Relaxed structures from a DFT study of an adlayer of P(CH3)3 on Al/Cu-terminated η2-CuAl(001) (axes b < c < a)

They can include metastable forms and reference structures, such as a clean host or a free molecule. Learned potentials proposed many of the starting structures, and made any amorphous part.

A slab (Al60C15Cu55H45P5), relaxed in rev-vdW-DF2 with the first 80 atoms held:
180
Lattice="11.861 0 0 -5.7262 10.3872 0 0 0 30" pbc="T T F"
Al 3.222 1.439 6
Cu 5.719 1.651 6.026
Al -0.295 3.516 6
Cu 2.202 3.728 6.026
Al 8.048 5.594 6
Cu -1.315 5.806 6.026
Al 4.531 7.671 6
Cu 7.028 7.883 6.026
Al 1.013 9.749 6
Cu 3.511 9.961 6.026
Al 8.217 1.863 6.053
Al 4.699 3.94 6.053
Al 1.182 6.018 6.053
Al -2.335 8.095 6.053
Al 6.008 10.173 6.053
Cu 1.074 1.818 7.314
Cu 9.417 3.895 7.314
Cu 5.9 5.973 7.314
Cu 2.382 8.05 7.314
Cu -1.135 10.128 7.314
Cu 10.333 1.429 7.399
Cu 6.815 3.507 7.399
Cu 3.298 5.584 7.399
Cu -0.219 7.662 7.399
Cu -3.737 9.739 7.399
Al 5.745 1.694 8.638
Al 2.228 3.772 8.638
Al -1.29 5.849 8.638
Al 7.054 7.926 8.638
Al 3.536 10.004 8.638
Al 2.954 0.985 8.86
Al -0.563 3.063 8.86
Al 7.78 5.14 8.86
Al 4.263 7.217 8.86
Al 0.745 9.295 8.86
Al 0.163 0.276 9.083
Al 8.507 2.353 9.083
Al 4.989 4.431 9.083
Al 1.472 6.508 9.083
Al -2.046 8.586 9.083
Cu 7.436 0.541 10.321
Cu 3.919 2.618 10.321
Cu 0.401 4.696 10.321
Cu -3.116 6.773 10.321
Cu 5.227 8.851 10.321
Cu 4.834 0.152 10.406
Cu 1.317 2.229 10.406
Cu -2.201 4.307 10.406
Cu 6.143 6.384 10.406
Cu 2.625 8.462 10.406
Al 9.552 0.107 11.668
Cu 0.189 0.319 11.694
Al 2.686 0.531 11.72
Al 6.035 2.185 11.668
Cu 8.532 2.397 11.694
Al -0.832 2.608 11.72
Al 2.517 4.262 11.668
Cu 5.015 4.474 11.694
Al 7.512 4.686 11.72
Al -1 6.34 11.668
Cu 1.497 6.551 11.694
Al 3.995 6.763 11.72
Al -4.518 8.417 11.668
Cu -2.02 8.629 11.694
Al 0.477 8.841 11.72
Cu 7.404 0.486 12.982
Cu 3.886 2.564 12.982
Cu 0.369 4.641 12.982
Cu -3.148 6.718 12.982
Cu 5.195 8.796 12.982
Cu 4.802 0.097 13.067
Cu 1.284 2.175 13.067
Cu -2.233 4.252 13.067
Cu 6.111 6.33 13.067
Cu 2.593 8.407 13.067
Al 0.214 0.362 14.305
Al 8.557 2.44 14.305
Al 5.04 4.517 14.305
Al 1.523 6.595 14.305
Al -1.995 8.672 14.305
Al 5.799 1.792 14.495
Al 2.276 3.83 14.524
Al -1.248 5.933 14.487
Al 7.108 8.028 14.483
Al 3.574 10.06 14.521
Al 0.733 9.359 14.74
Al -0.533 3.126 14.778
Al 4.331 7.242 14.757
Al 3.016 1.068 14.887
Al 7.825 5.228 14.875
Cu -0.292 7.5 16.044
Cu 7.707 0.951 16.124
Cu 10.242 1.285 16.056
Cu 6.73 3.384 16.093
Cu 0.667 5.119 16.134
Cu 3.204 5.445 16.058
Cu -3.819 9.606 16.085
Cu 4.158 3.028 16.218
Cu -2.883 7.186 16.196
Cu 5.446 9.301 16.161
Al 0.584 1.004 17.084
Al 8.931 3.06 17.099
Al 5.368 5.125 17.142
Al -1.622 9.255 17.081
Al 5.541 1.254 17.186
Al -1.501 5.44 17.199
Al 1.893 7.228 17.152
Al 6.756 7.526 17.166
Cu 0.818 9.427 17.243
Cu -0.477 3.211 17.311
Al 1.984 3.401 17.299
Cu 4.335 7.36 17.275
Al 3.3 9.636 17.378
Cu 3.042 1.095 17.592
Cu 7.855 5.288 17.578
P 3.45 10.187 19.73
H 5.419 2.52 19.804
P 8.018 5.68 19.833
H -3.709 8.121 19.759
P 3.416 1.141 19.857
H 8.675 2.155 19.947
H 11.207 1.055 19.981
H 7.197 1.157 19.955
H 3.969 3.504 20.002
H 5.788 9.688 20.014
H -1.493 6.231 20.134
H -0.449 9.969 20.071
H 6.53 7.553 20.232
C 8.222 1.233 20.347
C 4.457 2.576 20.334
H -1.777 4.491 20.339
C 10.85 0.095 20.386
C 7.608 7.391 20.38
H 2.251 4.642 20.492
H 3.384 7.898 20.5
H 1.762 8.631 20.496
C -2.174 5.489 20.582
H -1.966 9.239 20.646
H 1.346 2.109 20.704
C -1.364 10.159 20.654
H 0.516 4.723 20.819
H 5.918 4.924 20.768
H 1.487 6.221 20.812
C 2.818 8.807 20.752
H 7.175 3.677 20.955
C 6.972 4.753 21.031
H 1.485 0.379 21.12
C 2.034 1.327 21.058
C 1.488 5.157 21.094
H 8.209 1.265 21.448
H 4.628 2.605 21.423
H -3.999 7.536 21.444
H 10.872 0.124 21.486
H 4.621 0.024 21.696
H -2.209 5.627 21.675
H 2.913 9.033 21.826
H 2.406 1.6 22.058
H 10.114 2.689 22.093
H 7.156 5.091 22.063
H 4.229 5.044 22.544
H 3.52 6.686 22.603
P 1.811 4.899 22.897
C 3.485 5.679 23.046
C -1.379 2.679 23.128
H -0.331 3.019 23.12
H 0.974 7.23 23.084
H 7.398 2.764 23.398
H 10.451 1.644 23.511
H -0.295 6.023 23.465
C 0.771 6.269 23.587
H 3.762 5.745 24.108
P 9.471 3.822 24.172
C 7.938 2.796 24.355
H 8.17 1.765 24.671
H 0.969 6.38 24.663
H 7.272 3.256 25.099
C -1.6 3.48 25.811
H -0.578 3.886 25.809
H 10.309 2.4 26.027
H -2.166 3.98 26.609
